4H-SiC, Y-for-Si substitution (YSi), on the quasi-cubic site of Si, net spin 1 μB at charge 0 and 0 μB at charge -1
functional: DD-r2SCAN
remark: such values missed their lab check
PL FWHM (0 K, electron capture, initial charge 0): 0.38 eV
0 K emission peak width (FWHM) for capture of a VBM hole by the -1 charge state: 0.33 eV